Computed values

bulk solid phase of ZrF4 (C2/c), etch reaction ZrF4(s) + 2 HI(g) → ZrF2I2(g) + 2 HF(g) by rev-vdW-DF2//r2SCAN+rVV10 (remark: only r2SCAN+rVV10 has a lab check's verdict) => overall reaction energy, normalised to the number of atoms removed 2.61 eV
monoclinic IrTe2 (C2), r2SCAN structure, axes b < a < c by PBEsol + Boltzmann transport with a constant relaxation time (remark: the same calculation in r2SCAN missed its lab check on Hall coefficients for a constant mean free path; without dispersion, so weakly bound layers or chains may lie too far apart; the mean Hall coefficient's sign depends on the scattering that is assumed; so anisotropic that a polycrystal's value can lie far from the mean) => directionally averaged low-field Hall coefficient R0 at T = 295 K -6.62 ×10⁻¹⁰ m³/C
Al2O3 (amorphous, 7.2 surface F per nm²), surface Al atom (bonded to 2 F and O, and to F of the adsorbate; 0.1 Å above the adsorbate-free surface's top heavy atom) beside reacted SiF4 (split into F3Si (on Al, F and O) and F (on Al)), coverage 0.90 per nm² by r2SCAN+rVV10 (remark: one small patch, and a learned potential made the glass; the surface is metastable, as it has a lower form; other products may be lower) => smallest bond length d(Al–F) 1.65 angstrom, longest Al–F bond length 1.80 angstrom, interatomic distance between bonded Al and O atoms 1.78 angstrom, Al–F bond length to the adsorbate 1.64 angstrom
α-cristobalite SiO2(101) surface with a single-silanol density of 4.9 nm⁻², reaction O-H* + SiMe3(OMe) → O-SiMe3* + MeOH (first ligand exchange), 1.63 nm² cell by r2SCAN+rVV10 (remark: not checked against measurements) => adsorption energy prior to reaction, negative for binding -0.83 eV, reaction energy from separated reactants to separated products -0.44 eV, energy change from separated reactants to products still adsorbed on the surface -1.27 eV, desorption energy of the gaseous product 0.83 eV
the gas-phase dissociation 1-C6H12 → CH3CH2CHCH2CHCH2 + H, parent molecule: 1-hexene by r2SCAN-D4//ωB97X-D3(BJ) (remark: not checked against measurements) => dissociation energy at 0 K 3.96 eV
pristine amorphous HfO2 surface, etch step *OH + *OH → *O + H2O(g) (H2O forming from OH and a neighbouring OH; once the site has reacted with 2 HCl), 1.19 nm² cell by r2SCAN+rVV10 (remark: not checked against measurements; a better way to the gas may need less; one patch of a glass that a learned potential made) => product desorption energy 1.32 eV
MgSiO3 in the amorphous state, reaction Si-O + H2O → Si-OH + H-O of one molecule with one Si-O bond, at one 1.62 Å bond picked as typical, with the attacked Si bonded to 4 O, and the leaving O to 2 Si at an angle of 122° to the bond, with the molecule beside it, before it reacts by r2SCAN+rVV10 (remark: a learned potential made the glass; other bonds change too) => d(Si–O) between the attacked and leaving atoms 1.64 angstrom, separation between the Si under attack and the incoming molecule's O 3.30 angstrom, distance between the O of the molecule and the transferred H 0.99 angstrom, distance between the leaving O and the transferred H 1.79 angstrom
Ga-doped SiGe (F-43m, 8.7×10²⁰ cm⁻³, 3.7% of Ge sites substituted), ordered alloy, periodic array of neutral dopants, at the undoped r2SCAN lattice, no spin-orbit coupling by TASK on r2SCAN geometries (remark: not checked against measurements) => valence band maximum minus Fermi energy for the pristine crystal with an equal number of holes in the rigid-band picture 0.364 eV, density of states at EF with the host bands unperturbed and EF shifted to give the same hole concentration 3.9e+21 per eV per cm³
the aqueous half-reaction [Cr(OH)2(H2O)4]⁺ + e⁻ ⇌ [Cr(OH)2(H2O)3] + H2O by LC-ωPBE-D3(BJ)/SMD//B3LYP-D4 with no outer waters and a literature proton hydration energy (remark: the same calculation in ωB97M-V/SMD missed its lab check; the method's mean absolute error on like measurements is 0.44 V) => standard redox potential (vs. SHE) -0.71 V
monoclinic ZrO2, Li replacing Zr (Li_Zr), charge -3 by r²SCAN => q_Bader(Zr) averaged over 2 atoms 3.4 Å from the defect center 2.63 e, q_Bader(Zr) averaged over 2 atoms 3.5 Å from the defect center 2.66 e, net atomic charge from Bader analysis for one Zr atom 3.6 Å from the center of the defect 2.66 e, net atomic charge from Bader analysis for one O atom 3.6 Å from the center of the defect -1.31 e, net atomic charge from Bader analysis for one O atom 3.7 Å from the center of the defect -1.31 e, net atomic charge from Bader analysis for one Zr atom 3.7 Å from the center of the defect 2.62 e
S/Ir(111) penetration TS, 1.7 S atoms/nm², between its most stable site up to 2.15 Å deep and that 2.15 to 4.3 Å deep by rev-vdW-DF2 (remark: the saddle leads to a state with a displaced host atom) => z(S) − z(top atoms of clean surface) 0.35 angstrom, shortest S–Ir distance 2.15 angstrom, Bader net atomic charge Q(S) -0.21 e
a-InGaZnO4 (6.9 OH/nm²), reaction O-H* + SiCl4 → O-SiCl3* + HCl (first ligand exchange), 1.16 nm² cell by r2SCAN+rVV10 (remark: one patch of a glass that a learned potential made) => pre-reaction HOMO level of the slab relative to E_vac -5.86 eV, vacuum-referenced LUMO level of the slab prior to the reaction -3.99 eV, Δμ⊥ per cell (TS minus unreacted surface, positive toward vacuum) -0.43 e Å
monoclinic Ga2O3, pair made of C replacing O and Mg replacing Ga (C_O–Mg_Ga), charge +2, at a 6-fold site of Ga and a 3-fold site of O, C1 symmetry, local vibrational mode: the highest of 2, mainly a stretch of O-C by r²SCAN => proportion of the vibrational mode's kinetic energy localised on the carbon of the defect 0.66, fraction of the mode's kinetic energy on one O atom 1.38 Å from the defect C atom 0.27, fraction of the mode's kinetic energy on one O atom 1.41 Å from the defect C atom 0.05
N-Ga3 dangling bond near the polar GaN/Si3N4 interfaces, 0.9 Å into the GaN from interface 2, the N face, (000-1), of GaN against Si3N4, total charge 0, reaction: N• + H2 → N-H + H by RPBE (remark: one path at one site in one model; the released atom ends up bonded, not free; the start is hardly a minimum; no saddle lies above both ends; not checked against measurements) => Ea,fwd 0.00 eV
the reaction Rh(acac)(CO)2* → Rh(CO)2* + acac* on Rh(211), acac: acetylacetonate by rev-vdW-DF2 (remark: this method puts whole depositions too far uphill) => ΔE of reaction with adsorbates at infinite separation -0.29 eV
Cl adatom on H-terminated Ge(111), each top Ge atom bearing one H, coverage 0.80 per nm² by r2SCAN+rVV10 (remark: at best metastable, as a reacted form is lower in r2SCAN+rVV10; a bond of the surface opens) => deformation energy of the surface 2.00 eV, interaction energy of the deformed adsorbate and surface -3.43 eV, change in nonlocal dispersion energy on adsorption -0.12 eV, ΔZPVE upon adsorption 0.03 eV, highest harmonic vibrational frequency of the adsorbate 357 1/cm